Simulation summary

We ran rev-vdW-DF2 on CH₃CH₂CH* on Si-terminated PtSi(011) (setting with b < a < c) and found that its adsorbate net charge from Bader charge analysis is -0.73 e, its ΔΦ upon adsorption (1 adsorbate per 1.58 nm²) is -0.24 eV and its harmonic ν_max of the adsorbate is 3009 cm⁻¹.
When CH₃OH* dissociation to CH₂OH* and H* on the Mo(110) surface at a Cp precoverage of 2.3 nm⁻² (supercell area of 1.75 nm²) is calculated with rev-vdW-DF2 (remark: not checked against measurements), the energy change of the surface reaction, each species adsorbed on its own is -0.50 eV.
When the reaction Si-O + H2O → Si-OH + H-O of one molecule with one Si-O bond in amorphous Si4O5N2 (at one 1.65 Å bond picked for a low transition state, with the attacked Si bonded to 2 O and 2 N, and the leaving O to 2 Si at an angle of 91° to the bond) is calculated with r2SCAN+rVV10 (remark: a learned potential made the glass), the ZPE correction to the energy of the unreacted molecule next to the bond (relative to the free gas and bare glass) is 0.13 eV and the zero-point vibrational energy correction to the reaction energy (isolated molecule and bare glass as reactants) is 0.12 eV.
When the gas-phase reaction SiCl4(thf) → SiCl4 + THF (thf: tetrahydrofuran) is calculated with PBE0-D3(BJ) (remark: not checked against measurements; a ligand is only loosely held), the reaction enthalpy for bond cleavage at 298 K is 12.9 kJ mol⁻¹ and the molar reaction entropy Δ_rS_m at 298 K and 1 bar is 135 J/(mol K).
When the reaction SiMe2(NMe2)2 → SiMe2(NMe2)* + NMe2* (SiMe2(NMe2)2 = bis(dimethylamino)dimethylsilane) on bare TiN(100) surface (A = 1.16 nm², P = 10 Pa) is calculated with transition-state theory on rev-vdW-DF2//r2SCAN+rVV10 (remark: this method missed its lab check on sticking probabilities; the product can fall back, so it assumes a further step that takes 1 s), the log10 of the site-normalized net reaction rate in s⁻¹ at 150 °C, with competing channels neglected is -3.9, the log10 of the site-normalized net reaction rate in s⁻¹ at 250 °C, with competing channels neglected is -4.6, the log10 of the site-normalized net reaction rate in s⁻¹ at 350 °C, with competing channels neglected is -6.2 and the log10 of the site-normalized net reaction rate in s⁻¹ at 450 °C, with competing channels neglected is -7.5.
We ran RPBE on S substitutionals on Ti sites at the (011) TB in C54 TiSi₂ (areal solute density 0.88 atoms/nm², lattice parameters ordered a < b < c) (remark: not checked against measurements) and found that its energy of segregation from the same kind of site in bulk TiSi₂ to the most stable site (negative if bound) is -0.65 eV.
We ran HSE06 on r2SCAN geometries on an O atom (bonded to 1 In and 2 Ga at 1.88 to 2.11 Å) in amorphous multicomponent oxide with In, Ga and Zn cations in a mole ratio of 4:2:3 (defect-free, melt-quenched sample 5) (remark: such values missed their lab check; a learned potential made the glass) and found that its electric quadrupole coupling constant C_Q of the O-17 nucleus is 4.82 MHz.
When a Zn atom (bonded to 3 O at 1.87 to 1.95 Å) in amorphous multicomponent oxide with In, Ga and Zn cations in a mole ratio of 1:3:2 (defect-free, melt-quenched sample 3) is calculated with DFT-r2SCAN (remark: such values missed their lab check; a learned potential made the glass), the ⁶⁷Zn NQCC (C_Q) is 45.3 MHz and the electric-field-gradient (EFG) asymmetry η is 0.43.
When the reaction La-O + H2O → La-OH + H-O of one molecule with one La-O bond in LaAlO₃ (amorphous) (at one 2.22 Å bond selected for low transition-state and product energies, attacked La coordinated by 6 O, leaving O by 3 La, La–O–La angles of 118° and 127° to the breaking bond) is calculated with r2SCAN on r2SCAN+rVV10 geometries (remark: the same calculation in r2SCAN+rVV10 missed its lab check on reaction energies; a learned potential made the glass; other bonds change too; the search is unsure in glasses with a metal; the molecule falls apart with no barrier; the attacked bond doesn't fully break), the energy change on reaction, starting from the free gas and the gas-free glass (negative when favoured) is -1.56 eV.
We ran LAK on r2SCAN geometries on an In atom (bonded to 5 O; 3.38 Å from the defect) at interstitial H (charge -1; as H on metal; nearest metals In at 2.0 Å, In at 2.0 Å, In at 2.6 Å, In at 2.8 Å and In at 3.4 Å) in a-In₂O₃ (remark: such values missed their lab check, which had only other elements; a learned potential made the glass; usually not the lowest form at this charge) and found that its quadrupole coupling constant C_Q of ¹¹⁵In is 308 MHz.
When the initial uptake of tricarbonyl(trimethylenemethane)ruthenium after the inhibitor benzotriazole (100 Pa; a layer with a one-molecule gap in each cell wherever it stays) on pristine Ru(0001) against a methylated amorphous SiO₂ model of SiOCH bearing 2.8 Si-CH₃ and 1.4 OH groups per nm² (P_prec = 10 Pa) is calculated with transition-state theory on rev-vdW-DF2//r2SCAN+rVV10 (no better than guessing on published processes) (remark: this method missed its lab check on sticking probabilities; first steps on ideal surfaces, not a film's selectivity; one patch of a glass that a learned potential made; the slab may have a lower form; this approach missed its lab check on selectivity; uptake on Ru(0001) may be too high; uptake on SiOCH may be too low), the log10 of the Ru(0001)/SiOCH uptake rate ratio at 150 °C is 11.3.
We ran HSE06 on r2SCAN geometries on an In atom (bonded to 4 O; 3.57 Å from the defect) at an O vacancy holding one H (charge +1; as H on metal; the missing O was bonded to 3 In; nearest metals In at 2.0 Å, In at 2.1 Å, In at 2.8 Å, In at 3.3 Å and In at 3.7 Å) in a-In-Zn-O (cation ratio In:Zn = 2:1) (remark: such values missed their lab check, which had only other elements; a learned potential made the glass) and found that its quadrupole coupling constant C_Q of ¹¹⁵In is -296 MHz.
When the gas-phase reaction HfCpCl3 + Si(NH2)4 → Hf(NH2)CpCl2 + SiCl(NH2)3 (second reactant: a molecular model of an amino group; surface modeled: silicon nitride) is calculated with PW6B95-D3(BJ)//ωB97X-D3(BJ) (remark: not checked against measurements; the saddle lies below the separated products; another of the model's groups binds in the highest saddle, which may lie too low), the enthalpy barrier at 298 K with respect to the free reactants on the singlet potential energy surface is -25.5 kJ mol⁻¹.
When Si on Zr's site next to interstitial F in monoclinic ZrO2 (P21/c) (charge -1) is calculated with DFT-r2SCAN (remark: such values missed their lab check), the O 1s core-electron binding energy shift ΔCEBE referenced to defect-free bulk (initial-state model, mean of 3 atoms at a distance of 2.0 Å from the defect centre) is 0.64 eV, the defect-induced change in the 1s binding energy of one oxygen atom 2.6 Å from the center of the defect (initial-state model, relative to the perfect crystal) is -0.86 eV, the average initial-state O 1s core-level shift (CLS, binding-energy scale) from pristine bulk for 2 atoms in the shell 2.7 Å from the defect center, lower in value of the shell's 2 environments is -0.85 eV, the initial-state chemical shift of the oxygen 1s binding energy, referenced to the perfect lattice, for the atom with the higher value of 2 distinct kinds lying 2.7 Å from the centre of the defect is -0.75 eV, the defect-induced change in the 1s binding energy of one oxygen atom 3.7 Å from the center of the defect (initial-state model, relative to the perfect crystal) is -0.02 eV and the defect-induced change in the 1s binding energy of one oxygen atom 3.8 Å from the center of the defect (initial-state model, relative to the perfect crystal) is -0.32 eV.
When an O atom (bonded to 3 Zn; 3.95 Å from the defect) at interstitial H (charge +1; as a hydroxyl; nearest metals Zn at 2.5 Å, Zn at 2.5 Å, Zn at 2.7 Å, Zn at 2.9 Å and Zn at 3.2 Å) in a-Ga-Zn-O (cation ratio Ga:Zn = 1:2) is calculated with HSE06 on r2SCAN geometries (remark: such values missed their lab check; a learned potential made the glass; includes a lasting rearrangement of the glass), the electric quadrupole coupling constant C_Q of the O-17 nucleus is 4.05 MHz.
When MoSi₂ deposition via MoO₂Br₂(g) + 5 SiH₄(g) → MoSi₂(s) + SiBr₂(g) + 2 SiO(g) + 10 H₂(g) is calculated with ωB97M(2) with measured sublimation enthalpies and rev-vdW-DF2's formation energy of the solid (remark: the same calculation in ωB97M-V missed its lab check), the reaction enthalpy at 298 K is 0.62 eV.
We ran DD-PBE0 on substitutional N at the O site in a-InGaZnO with In:Ga:Zn = 4:1:1 (on the oxygen site formerly bound to gallium at 2.00 Å, zinc at 2.07 Å and indium at 2.27 and 2.30 Å) (remark: a learned potential made the glass; not checked against measurements, and a related check on crystals missed; one site in one model) and found that its (+/−) transition level below the conduction band is 0.54 eV and its (+/−) transition level above the valence band is 2.58 eV.
When Si–N bond scission by aqueous HF/HCl in the SiN_x model cluster SiF₃-N(SiH₃)₂ (associative reaction path, 1 M etchant as a preformed complex, 3 added explicit waters) is calculated with ωB97M-V/SMD//B3LYP-D4 (remark: this method missed its lab check), the ΔG(separated reactants → adduct IM3) at 25 °C is -18.7 kJ mol⁻¹, the free energy of the Si–N bond-breaking transition state TS4 relative to the isolated reactants at 25 °C is -5.7 kJ mol⁻¹ and the Gibbs free energy of the product complex relative to the separated reactants at 25 °C is -51.9 kJ mol⁻¹.
We ran HSE06 on r2SCAN+rVV10 geometries on the WSe₂(1L)/In₂S₃(1L) stack (polar In₂S₃, α-In₂Se₃ prototype) (2×2/√3×√3 interface, twist θ = 30°, polar sheet strained to commensurability, its P away from WSe₂, contact on its CN = 6 side) (remark: not checked against measurements) and found that its valence band maximum relative to the vacuum above (at K in the supercell's folded zone) is -5.486 eV, its fraction of the VBM state localized on layer 1 from the bottom is 0.00 %, its fraction of the VBM state localized on layer 2 from the bottom is 100 %, its E_CBM − E_vac (top-side vacuum, Γ of the supercell BZ) is -5.325 eV, its projected weight of the lowest-energy conduction band state on layer 1 from the bottom is 88 % and its projected weight of the lowest-energy conduction band state on layer 2 from the bottom is 12 %.
We ran r2SCAN-D4//ωB97X-D3(BJ) on the unimolecular decomposition of SbCl₄(g) to SbCl₃(g) and Cl(g) (remark: not checked against measurements) and found that its 0 K bond dissociation energy is 1.10 eV.
We ran r2SCAN + T-matrix and Boltzmann transport on arsenic-site hydrogen in zinc-blende gallium arsenide (q = +2, H relaxed off-site, no electron–phonon scattering, defect density 1e20 cm⁻³) (remark: this method missed its lab check on dopants that give free carriers; the defect's scattering is probably a little low; rough, as an atom is too loosely held to be harmonic) and found that its lattice thermal conductivity κL at 300 K for a boundary mean free path of 20 nm is 4.47 W m-1 K-1, its lattice thermal conductivity κL at 300 K for a boundary mean free path of 100 nm is 6.96 W m-1 K-1 and its lattice thermal conductivity κL at 300 K for a boundary mean free path of 1000 nm is 9.68 W m-1 K-1.
We ran rev-vdW-DF2 on the band of the C-H stretch of CH3 bonded to N (mixed with the symmetric C-H stretch of CH3 bonded to Si; the 2nd highest in wavenumber of 3 such; one mode per cell) at the reacting site after the step SiMe3(NMe2) → SiMe3* + NMe2* on bare monoclinic HfO2(-111) (1.3 nm² cell) (remark: not checked against measurements; the product may have lower forms) and found that its per-cell infrared absorption intensity for light polarized normal to the surface is 16 km/mol.
We ran PBE0-D3(BJ)//ωB97X-D3(BJ) on the gas-phase dissociative electron attachment e⁻ + MnO(OH)2 → Mn(OH)2 + O⁻ (remark: not checked against measurements; the double hybrid and the other functionals disagree) and found that its thermochemical threshold at 0 K is 1.62 eV.
When Er-doped m-HfO₂ (P21/c), 6.25 cat% Er, with 1.56% compensating O vacancies (lattice-matched to the polar phase's (001) plane under -2% biaxial strain, own minimum-energy orientation, cation disorder from a single Hf₃₀Er₂O₆₃ SQS) is calculated with DFT-PBEsol (remark: not checked against measurements), the mean strain-clamped static permittivity, electronic plus ionic is 17.1, the ε⊥ at constant strain (long axis ∥ film normal, twofold axis in the film plane) is 15.0, the average ion-clamped dielectric constant ε∞ is 4.92, the smallest eigenvalue of the static εr tensor at zero strain change is 14.6, the intermediate principal static κ at fixed strain is 17.9 and the largest principal static relative permittivity ε^S is 18.7.
When oxygen interstitial in low-density a-InGaZnO₄ with a density of 5.24 g cm⁻³ (at a site where it rests at charge 0 as a peroxide ion, with O bonded to Ga at 1.99 Å, In at 2.21 Å, and O bonded to Zn at 2.07 Å, In at 2.25 Å, Zn at 2.29 Å) is calculated with DFT-r2SCAN (remark: a learned potential made the glass; not checked against measurements, and a related check on crystals missed; a single hole may be bound too weakly; one site in one model; a lower form of another sort isn't counted), the (0/−) acceptor level below the conduction band is 0.43 eV and the (0/−) acceptor level above the valence band is 0.92 eV.
We ran CCSD(T)//PBE0-D3(BJ) on the gas-phase reaction ZrMe2 → ZrMe + Me (remark: not checked against measurements; a ground state's spin is unsure) and found that its reaction enthalpy for bond cleavage at 298 K is 282.1 kJ mol⁻¹.
When germanium-site oxygen in zinc-blende GeSi (best-case growth conditions for incorporation, μ_O = -4.53 eV and μ_Ge = 0 eV with the elemental standard states as zero) is calculated with r2SCAN with HSE06 band edges (remark: not checked against measurements), the defect formation energy at the valence band maximum (q = 0) is 4.02 eV, the defect formation energy at the valence band maximum (q = -1) is 4.63 eV, the defect formation energy at the valence band maximum (q = -2) is 5.78 eV, the defect formation energy at the valence band maximum (q = -3) is 7.49 eV and the defect formation energy at mid-gap is 4.02 eV.
We ran DFT-r2SCAN on an In atom (bonded to 6 O; 3.86 Å from the defect) at interstitial H (charge -1; as H on metal; nearest metals Zn at 1.8 Å, In at 1.8 Å, Zn at 3.0 Å, Ga at 3.0 Å and In at 3.0 Å) in amorphous multicomponent oxide with In, Ga and Zn cations in a mole ratio of 2:1:2 (remark: not checked against measurements; a learned potential made the glass; usually not the lowest form at this charge; includes a lasting rearrangement of the glass; without the cell's charged background, about 0.2 eV higher per unit of positive charge; with the core hole its sign may differ) and found that its initial-state In 1s core-level binding energy shift relative to the In average in the defect-free film is -0.26 eV and its In 1s binding energy shift without final-state effects, relative to the same atom in the absence of the defect is 0.02 eV.
We ran transition-state theory on rev-vdW-DF2//r2SCAN+rVV10 on the etch step (*N)2(*NH)Si(NH2) + HF(g) → (*N)(*NH)SiF(NH2) + *NH (HF breaking the Si-N back bond (to *N)) on β-phase Si₃N₄(0001) with mixed surface termination, 6.0 NH₂ plus 6.0 NH per nm² (1.50 nm² supercell) (remark: r2SCAN+rVV10 missed its lab check on barriers; a higher saddle may lie on the way) and found that its common logarithm of the reaction frequency per free site in s⁻¹ at 250 °C, gas supplied at 1 Torr is -8.9, its common logarithm of the reaction frequency per free site in s⁻¹ at 600 °C, gas supplied at 1 Torr is -4.4, its base-10 logarithm of the forward rate constant in s⁻¹ at 25 °C, with the adsorbed state as the initial state is -19.1, its base-10 logarithm of the forward rate constant in s⁻¹ at 250 °C, with the adsorbed state as the initial state is -5.6 and its base-10 logarithm of the forward rate constant in s⁻¹ at 600 °C, with the adsorbed state as the initial state is 1.7.
We ran RPBE on the C interstitial at the Σ3 [11̄0](111) symmetrical tilt boundary of bcc W (areal density of 1 C per 0.17 nm² of interface, extension normal to the interface at 0 K, in-plane cell vectors frozen, 30-site bicrystal, minimum width 4.5 Å, interfaces 14 Å apart, strain relative to the C-free bicrystal length, tensile stress positive) and found that its stress along the loading direction at 0% strain is -2.8 GPa, its stress along the loading direction at 3% strain is 10.4 GPa, its stress along the loading direction at 6% strain is 20.5 GPa, its stress along the loading direction at 9% strain is 27.8 GPa and its stress along the loading direction at 12% strain is 32.8 GPa.
We ran optB88-vdW//rev-vdW-DF2 on CH₃CCH adsorbed on Ru/Si-terminated CsCl-type RuSi(110) (remark: the same calculation in rev-vdW-DF2 missed its lab check on binding energies) and found that its ΔG_ads (harmonic approximation, 200 °C, 10 Pa) is -0.36 eV, its ΔG_ads (harmonic approximation, 300 °C, 10 Pa) is -0.09 eV and its ΔG_ads (harmonic approximation, 400 °C, 10 Pa) is 0.18 eV.
When the gas-phase ion-pair formation e⁻ + SnF4(thf) → SnF3(thf)⁺ + F⁻ + e⁻ (thf: tetrahydrofuran) is calculated with ωB97M-V//ωB97X-D3(BJ) (remark: not checked against measurements), the thermochemical threshold at 0 K is 8.86 eV.